DFT results

- trigonal Cd3ZnTe4 (11-20) surface (space group P3m1): r2SCAN+rVV10 E_surf 0.32 J/m^2
- orthorhombic VNiPt (space group Ama2): DFT-r2SCAN shear modulus G 79 GPa, tensile modulus 214 GPa
- monoclinic Mg2SnSiP4 (space group Pc), point defect Al_Si: the study of a defect (r2SCAN+rVV10, against HSE06's band edges, with one trapped carrier's self-interaction removed) defect formation energy at mid-gap under the most favorable growth conditions 0.49 eV
- Ti2NiCu3Al2 (space group Pn-3m): DFT-r2SCAN average vacancy-set energy 1.07 eV